Computed values

rev-vdW-DF2 gives CH3N* dissociation to CH3* + N* at the (111) surface of nickel a C-N distance in the transition state (breaking bond) of 1.99 Å, a magnitude of the transition state's imaginary frequency (rigid slab) of 424 cm-1, a net Bader charge on the adsorbate in the transition state of -0.68 e and a zero-point correction to the forward barrier of -0.10 eV. rev-vdW-DF2 predicts that the reaction N(CH3)2* → CH3N* + CH3* on Al-terminated γ-TiAl(110) has a C-N distance in the transition state (breaking bond) of 2.12 Å, a magnitude of the transition state's imaginary frequency (rigid slab) of 543 cm-1, a net Bader charge on the adsorbate in the transition state of -1.31 e and a zero-point correction to the forward barrier of -0.13 eV. rev-vdW-DF2 gives HCN* → CH* + N* on Al/Rh-terminated RhAl(110) a C-N distance in the transition state (breaking bond) of 2.10 Å, a magnitude of the transition state's imaginary frequency (rigid slab) of 348 cm-1, a net Bader charge on the adsorbate in the transition state of -1.89 e and a zero-point correction to the forward barrier of -0.06 eV. rev-vdW-DF2 gives CHNH2* dissociation into NH2* + CH* on the nitrogen-terminated (10-11) surface of ε-TaN a C-N distance in the transition state (breaking bond) of 1.92 Å, a magnitude of the transition state's imaginary frequency (rigid slab) of 474 cm-1, a net Bader charge on the adsorbate in the transition state of -1.07 e and a zero-point correction to the forward barrier of -0.08 eV. rev-vdW-DF2 predicts that CH3N* → CH3* + N* on the Si-terminated (10-11) surface of hexagonal MoSi2 has a C-N distance in the transition state (breaking bond) of 2.14 Å, a magnitude of the transition state's imaginary frequency (rigid slab) of 452 cm-1, a net Bader charge on the adsorbate in the transition state of -1.74 e and a zero-point correction to the forward barrier of -0.12 eV. rev-vdW-DF2 gives CHNC* → HCN* + C* on Mo(111) a C-N distance in the transition state (breaking bond) of 1.86 Å, a magnitude of the transition state's imaginary frequency (rigid slab) of 473 cm-1, a net Bader charge on the adsorbate in the transition state of -1.90 e and a zero-point correction to the forward barrier of -0.06 eV. rev-vdW-DF2 predicts that CH3N* dissociation to CH3* + N* over Si-terminated HfSi(210) (lattice constants b < c < a) has a C-N distance in the transition state (breaking bond) of 2.14 Å, a magnitude of the transition state's imaginary frequency (rigid slab) of 456 cm-1, a net Bader charge on the adsorbate in the transition state of -1.70 e and a zero-point correction to the forward barrier of -0.13 eV. rev-vdW-DF2 gives dissociation of adsorbed CH2N into CH2* and N* on Al-terminated RuAl(100) a C-N distance in the transition state (breaking bond) of 2.26 Å, a magnitude of the transition state's imaginary frequency (rigid slab) of 367 cm-1, a net Bader charge on the adsorbate in the transition state of -2.66 e and a zero-point correction to the forward barrier of -0.11 eV. rev-vdW-DF2 predicts that the reaction iPr-amd* → CH3CH(CH3)NCCH3* + CH3CH(CH3)N* on Ni/Si-terminated NiSi(111) (iPr-amd: N,N'-diisopropylacetamidinate) has a C-N distance in the transition state (breaking bond) of 1.89 Å, a magnitude of the transition state's imaginary frequency (rigid slab) of 246 cm-1, a net Bader charge on the adsorbate in the transition state of -2.13 e and a zero-point correction to the forward barrier of -0.04 eV. rev-vdW-DF2 gives CHNH2* dissociation into NH2* and CH* on the N/Ti-terminated TiN(100) surface a C-N distance in the transition state (breaking bond) of 2.25 Å, a magnitude of the transition state's imaginary frequency (rigid slab) of 278 cm-1, a net Bader charge on the adsorbate in the transition state of -0.32 e and a zero-point correction to the forward barrier of -0.13 eV. rev-vdW-DF2 predicts that CH2NH* dissociation into CH2* and NH* on the Al/Ni-terminated NiAl(110) surface has a C-N distance in the transition state (breaking bond) of 2.31 Å, a magnitude of the transition state's imaginary frequency (rigid slab) of 225 cm-1, a net Bader charge on the adsorbate in the transition state of -1.49 e and a zero-point correction to the forward barrier of -0.13 eV. rev-vdW-DF2 predicts that the dissociation of adsorbed CH2NH2 into adsorbed CH2 and NH2 on the Si-terminated (112) surface of tetragonal WSi2 has a C-N distance in the transition state (breaking bond) of 2.02 Å, a magnitude of the transition state's imaginary frequency (rigid slab) of 547 cm-1, a net Bader charge on the adsorbate in the transition state of -1.05 e and a zero-point correction to the forward barrier of -0.10 eV. rev-vdW-DF2 predicts that the reaction CNH2* → NH2* + C* on Rh(111) has a C-N distance in the transition state (breaking bond) of 2.17 Å, a magnitude of the transition state's imaginary frequency (rigid slab) of 325 cm-1, a net Bader charge on the adsorbate in the transition state of -0.49 e and a zero-point correction to the forward barrier of -0.05 eV. rev-vdW-DF2 gives the reaction CHNH* → CH* + NH* on Si-terminated TiSi(210) (axes b < c < a) a C-N distance in the transition state (breaking bond) of 1.82 Å, a magnitude of the transition state's imaginary frequency (rigid slab) of 495 cm-1, a net Bader charge on the adsorbate in the transition state of -1.84 e and a zero-point correction to the forward barrier of -0.10 eV. rev-vdW-DF2 gives the reaction CN* → C* + N* on Mo/N-terminated β-Mo2N(001) (remark: a lower path, on which other bonds change too, may exist) a C-N distance in the transition state (breaking bond) of 1.86 Å, a magnitude of the transition state's imaginary frequency (rigid slab) of 488 cm-1, a net Bader charge on the adsorbate in the transition state of -1.70 e and a zero-point correction to the forward barrier of -0.05 eV. rev-vdW-DF2 predicts that CH3NH(ads) → CH3(ads) + NH(ads) on TaSi2(10-12) with Si termination (remark: the surface itself rearranges) has a C-N distance in the transition state (breaking bond) of 2.15 Å, a magnitude of the transition state's imaginary frequency (rigid slab) of 549 cm-1, a net Bader charge on the adsorbate in the transition state of -1.01 e and a zero-point correction to the forward barrier of -0.17 eV.